DD-PBE0 on HSE06 geometries predicts that a Zn vacancy neighboring substitutional Cu on the Zn site in B4 ZnO (charge 0, spin 3/2, about C1 symmetry, nucleus: Zn with 4 O at 1.94 to 2.01 Å, 3.18 Å from the atom with the most spin) (remark: sensitive to the k-mesh; the isotropic part lacks core polarization) has a ⁶⁷Zn Fermi contact parameter a of -6.23 MHz and a ⁶⁷Zn anisotropic hyperfine constant b (A∥ = a + 2b) of 0.84 MHz.
HSE predicts that substitutional Co on the Ga site in InGaZnO4 in P2/m (Ga and Zn ordered in rows, charge +1, spin 3/2, about Cs symmetry, nucleus: Zn with 4 O at 1.97 to 2.01 Å, 3.36 Å from the atom with the most spin, mean of 2 alike) (remark: the ground state is unsure; the isotropic part lacks core polarization) has a ⁶⁷Zn Fermi contact parameter a of 1.16 MHz and a ⁶⁷Zn anisotropic hyperfine constant b (A∥ = a + 2b) of 0.38 MHz.